First-principles data

Compound & Space group & Case & Method & Remark & Result \\
\hline
Ge (germanium) & #227 & Ti substituting for Ge at the Lomer dislocation, Burgers vector 1/2⟨110⟩, line along ⟨110⟩, glide plane (001), core structure: 5/7 ring, one defect per 16.1 Å of line & r²SCAN & the crystal between the cell's cores is strongly sheared & distance between titanium and its closest atom in the bulk, charge 0 2.52 Å; Löwdin atomic charge on Ti in the bulk (q = 0) 0.95 e; relaxation volume in the bulk, charge state 0 7.1 Å³ \\
hexagonal La2O3 & P-3m1 & Al on La's site next to N on O's site, charge 0, spin 1/2, on the O site with 6 La at a mean 2.73 Å, about Cs symmetry, nucleus: O with 4 La at 2.36 to 2.48 Å, 4.75 Å from the atom with the most spin & HSE & this charge is never the stable one & ¹⁷O A-tensor eigenvalue of smallest magnitude -5.79 MHz; ¹⁷O A-tensor eigenvalue of intermediate magnitude -5.83 MHz; ¹⁷O HFC principal value Aii (greatest in magnitude) -15.2 MHz; core correction A1c to the ¹⁷O Fermi-contact hyperfine coupling 2.53 MHz \\
Ta migration along a Σ3 [1-10](112) symmetric tilt boundary of bcc-Mo & - & - & GGA-PBEsol & the same calculation in r2SCAN missed its lab check & diffusion activation energy along [1-10], including any defect formation 4.01 eV; diffusion activation energy along [11-1], including any defect formation 3.87 eV; activation energy difference relative to bulk diffusion, along the easiest direction -0.42 eV; activation energy in the easiest direction minus the bulk value, plus the segregation energy -0.38 eV \\
clean 2×1-reconstructed Si(001) surface & - & band of the bend of SiH bonded to three Si (2 modes per cell) at the reacting site after the step Ge2H6(g) → Ge2H5* + H* (at neighbouring atoms of two dimers in one row (bare Si and bare Si)), cell covering 2.4 square nanometres & r²SCAN+rVV10 & not checked against measurements; the product may have lower forms & absolute IR intensity A per cell (E-field perpendicular to the surface) 0.1 km/mol \\
In2O3 (amorphous) & - & 108 O atoms, quenched structure 6, no defects & r²SCAN & such values missed their lab check; a learned potential made the glass & average magnitude of the ¹⁷O quadrupole coupling constant C_Q over all O atoms 3.04 MHz; mean absolute ¹⁷O quadrupolar coupling constant C_Q over the 31 sites coordinated by 3 metal atoms 4.79 MHz; mean absolute ¹⁷O quadrupolar coupling constant C_Q over the 76 sites coordinated by 4 metal atoms 2.33 MHz \\
the gas-phase protolysis WBr5 + N2H4 → W(NH2NH)Br4 + HBr & - & - & PW6B95-D3(BJ)//ωB97X-D3(BJ) & the same calculation in ωB97M-V missed its lab check on activation energies; strong spin-orbit coupling is left out & activation enthalpy ΔH‡ at 298 K for the doublet pathway from isolated reactants -20.7 kJ mol⁻¹ \\
clean m-ZrO2(-111) & - & reacted Ti(OiPr)4 (split into C9H21O3Ti (on O and Zr) and C3H7O (on Zr)), adsorbed at a surface density of 0.56 × 10¹⁴ per cm² & r²SCAN on r²SCAN+rVV10 geometries & other products may be lower & vacuum level with the adsorbate relative to that of the adsorbate-free surface -0.80 eV \\
Ru(cod)(CO)3 adsorbed on Ru(0001) precovered with 7.5 CO per nm² & - & 1.59 nm² cell, cod: 1,5-cyclooctadiene & rev-vdW-DF2 & a ligand is bound by another atom than usual & largest C-O bond length inside the adsorbate 1.25 Å \\
2H-MoS2 (P63/mmc) with Se on 1% of the S sites (3.7×10²⁰ cm⁻³) & - & bulk layered crystal, periodic array of neutral dopants, at the undoped r2SCAN+rVV10 lattice, no spin-orbit coupling & r²SCAN on r²SCAN+rVV10 geometries & not checked against measurements & K electron valley energy relative to the conduction band bottom in the undoped host 0.064 eV; doped-minus-undoped energy of the conduction valley at K relative to the conduction band edge 0.009 eV \\
bare In0.5Ga0.5As(110) & - & surface As atom (bonded to 2 Ga and In, and to C of the adsorbate; 0.4 Å below the adsorbate-free surface's top heavy atom) beside intact adsorbed hexafluoroacetylacetone (enol), coverage 0.69 per nm² & r²SCAN ΔSCF on r²SCAN+rVV10 geometries & its lab check passed, but had no case like this; the alloy is an ordered stand-in & ΔBE(As 3d5/2) vs. the substrate peak 0.71 eV; initial-state contribution to the As 3d5/2 core-level shift relative to the substrate peak 0.59 eV; final-state (screening) contribution to the As 3d5/2 binding energy shift from the substrate line 0.12 eV \\
H–I bond cleavage (HI* → H* + I*) on the O-covered (14.5 atoms/nm²) Si termination of tetragonal MoSi2(112) & - & 1.24 nm² of surface per periodic cell & optB88-vdW//rev-vdW-DF2 & not checked against measurements; the surface itself rearranges; an adsorbed state may be short-lived; the layer rearranges into a lower form than its reference; the layer has a lower arrangement that the search missed; may include a further rebuilding of the surface & ΔE_rxn (species adsorbed separately) -2.38 eV \\
fivefold site of GaF3(01-12) & - & ligand transfer F* + Al(C2H5)3 → C2H5* + AlF(C2H5)2, which hands C2H5 to a top Ga atom (originally bonded to 5 F), simulation cell with a 2.01 nm² cross-section parallel to the surface & RPBE//r²SCAN+rVV10 & not checked against measurements & lowest bound-state energy found, referenced to the separated reactants -1.75 eV; energy change from the most tightly bound state found to the separated products 1.29 eV \\
Sr-doped polar orthorhombic Hf0.5Zr0.5O2 (Pca2₁) with Sr on 3.12% of cation sites and charge-compensating vacancies on 1.56% of O sites & - & (111) film, 0% biaxial strain, Zr16Hf15SrO63 SQS cell, homogeneous polarization switching with polar and spacer layers interchanged & GGA-PBEsol & the same calculation in r2SCAN+rVV10 missed its lab check; real films switch at far lower fields & forward intrinsic coercive field (maximum-slope estimate from the switching path) 10.9 MV/cm; backward intrinsic coercive field (maximum-slope estimate from the switching path) 9.9 MV/cm \\
dissociation of adsorbed SiHCl3 into adsorbed SiCl3 and H on PF3-precovered Co/Si-terminated CoSi(100) (4.3 PF3/nm²) & - & 1.17 nm² of surface per periodic cell & rev-vdW-DF2 & this method missed its lab check on clean surfaces' barriers; it binds differently on the clean surface; the clean surface's value is doubtful & ΔEa,app (covered − clean), with gas-phase reference states 0.70 eV \\
the reaction Co(CO)3(NO)* → Co(CO)2(NO)* + CO* on Si-terminated CoSi2(111) precovered with 5.4 I per nm² & - & 1.12 nm² cell & RPBE//rev-vdW-DF2 & DFT didn't follow the whole path; the reactant is unbound in this method, so this means little & activation barrier relative to the adsorbed reactant 2.19 eV \\
wurtzite ZnO alloyed with Co at 4.17% of the cation sites & - & no applied stress, one SQS realization with cell contents Zn46Co2O48 & HSE & not checked against measurements & ε11^S (static, ⊥ c) 8.10; static k value along c at fixed strain 9.01 \\